Simulation summary

formula & space group & method & calculated smallest direct gap [eV] \\
\hline
MgZnGe$_2$As$_4$ & No. 82 & DFT-r2SCAN & 0.777 \\